Within PET-OMat-S (machine-learned potential), MnFe3Pt2Pd2 (Pmmm) is found to have a bulk elastic modulus of 120 GPa.

Pd (Fm-3m) was studied in LDA, where its bulk elastic modulus equals 230 GPa. In experiments on it, the bulk modulus is 180.8 GPa (fcc).